First-principles data

[PBEsol on HSE06 geometries] h-BN (P63/mmc), Mg on B's site next to N on B's site, at the measured lattice, charge 0, spin 1/2, about C1 symmetry, nucleus: B with 3 N at 1.43 to 1.47 Å, 2.45 Å from the atom with the most spin: isotropic ¹¹B hyperfine coupling constant = -2.44 MHz, b(¹¹B) (A∥ = a + 2b) = 0.55 MHz, e²qQ/h for ¹¹B = 3.17 MHz, net spin within the atom's Voronoi cell = 0.010 electrons
[PBEsol on HSE06 geometries] 3C-silicon carbide, (B_C + H_i) complex, 3C polytype, charge +1, spin 1/2, about C2v symmetry, nucleus: B with 1 H at 1.18 Å and 4 Si at 2.01 to 2.03 Å, part of the defect and with the most spin (remark: probably depends on the cell's size): isotropic ¹¹B hyperfine coupling constant = 4.54 MHz, b(¹¹B) (A∥ = a + 2b) = 11.0 MHz, e²qQ/h for ¹¹B = -0.59 MHz, net spin within the atom's Voronoi cell = 0.144 electrons